Computed values

We ran r2SCAN+rVV10 on Lu2BaTe4 (Pnma, No. 62) and found that its calculated bandgap energy is 1.0 eV.
When ZrSe5 (Cmcm, No. 63) is calculated with optB86b-vdW, the calculated density is 5.14 g cm⁻³, the energy relative to competing phases is 19 meV atom⁻¹ and the electronic DOS g(EF) is 0.01 per eV per atom.
We ran r²SCAN on the (10-1) surface plane of PtNi7Ge8 (P-1, No. 2) (no spin) and found that its γ_surf is 1.4 J/m2.
We ran r2SCAN+rVV10 on BaHfS3 (barium hafnium sulfide) (Pnma, No. 62) (temperature: 100) and found that its r2SCAN BTE lattice thermal conductivity along c at 100 K is 4.94 W/m-K.
When Cu2HgSiTe3S (Cm) is calculated with r2SCAN+rVV10, the largest eigenvalue of κ_lat (r2SCAN, phonon BTE, T = 300 K) is 1.53 W/m-K.
When GeSiO4 (I-4, No. 82) is calculated with G₀W₀@r2SCAN, before the exciton, the calculated G0W0 band gap without excitonic effects is 8.62 eV.
We ran r²SCAN on wurtzite-stannite HgAg2GeS4 and found that its total magnetic moment per atom is 0.0 μB per atom.
When Sr2Hf7O16 (R-3) is calculated with Boltzmann equation in the hybrid HSE06, the coherence (tunnelling) conductivity normalised to total κL at room temperature (HSE06 + BTE) is 11.40 %, the max-to-min anisotropy ratio of the phonon thermal conductivity at room temperature from HSE06 BTE calculations is 1.18, the min. principal κL (300 K, BTE, HSE06) is 5.34 W/m-K, the mode-averaged relative phonon linewidth ⟨Γ/ω⟩ (HSE06 + BTE, 300 K) is 2.43 %, the direction-averaged lattice thermal conductivity κ_lat at room temperature from the HSE06 phonon BTE is 5.66 W/m-K and the average lattice thermal conductivity at room temperature for a grain size of 20 nm (HSE06) is 2.42 W/m-K.
When Ti2NiO5 (C2/c, No. 15) is calculated with r2SCAN+U, the bulk modulus is 193 GPa.
When SnTm2Te (R-3m, No. 166) is calculated with r2SCAN+rVV10, the ΔHf is -1.2 eV per atom.
When the (100) surface plane of La2B3C2 (Cmmm, No. 65) is calculated with r²SCAN, the work function is 3.1 eV.
When In2AgAsTe2 (I-4m2, No. 119) is calculated with r2SCAN+rVV10, the largest eigenvalue of κ_lat (r2SCAN, phonon BTE, T = 300 K) is 2.31 W/m-K and the gain in phonon thermal conductivity at room temperature on removing isotope scattering (r2SCAN with a dispersion correction) is 0.3 %.